{"formula": "rhombohedral SnBiSe3", "sg": "R-3", "xc": "evGW@r2SCAN", "calculated smallest direct gap [eV]": 0.778}
{"formula": "monoclinic Au4Mn2Li3", "sg": "C2/m", "xc": "PET-OMat-S (machine-learned potential)", "formation energy [eV per atom]": -0.3}
{"formula": "TaTi4S6Se4", "sg": "P3m1", "xc": "r2SCAN+rVV10", "density [g/cm³]": 4.784, "mean distance to the nearest neighbour [Å]": 2.473, "lattice constant a [Å]": 3.452, "lattice constant c [Å]": 29.63, "mean distance from the Ti site to its 6 nearest neighbours [Å]": 2.469}
{"formula": "MgSnSSe", "sg": "P63mc", "case": "on the lattice of CdSnSSe", "xc": "r2SCAN+rVV10", "median energy of the optical transitions [eV]": 4.548}
{"formula": "hexagonal Hf3PdCoPtAl3", "sg": "P-6", "xc": "BEEF-vdW", "formation energy [eV per atom]": -0.7}
{"formula": "rhombohedral MgHg2ZnTe4", "sg": "R3m", "xc": "PBEsol", "bulk modulus [GPa]": 42}
{"formula": "monoclinic Pb2MgSTeSe", "sg": "Cm", "xc": "PBEsol", "calculated band gap [eV]": 0.4}
{"formula": "rhombohedral Sc2STe2", "sg": "R-3m", "xc": "HSE06", "calculated smallest direct gap [eV]": 1.530}
{"formula": "orthorhombic Mg2Cd3S3Se2", "sg": "Imm2", "case": "uniaxial strain ∥ [001]: +0.5%", "xc": "HSE06", "lattice constant a [Å]": 4.172, "lattice constant b [Å]": 4.179, "lattice constant c [Å]": 29.46, "density [g/cm³]": 4.138, "mean distance to the nearest neighbour [Å]": 2.530, "shortest distance from Cd to its first shell of neighbours [Å]": 2.555}
{"formula": "Cd3SnSe2Te2", "sg": "R3m", "xc": "r2SCAN", "calculated band gap [eV]": 0.0}
{"formula": "hexagonal U2Co3Si", "sg": "P63/mmc", "case": "+2.4% equibiaxial strain in (0001)", "xc": "r2SCAN", "calculated band gap [eV]": 0.0}
{"formula": "monoclinic MgCu2Zn6", "sg": "C2/m", "xc": "r2SCAN", "volume [Å³ per atom]": 14}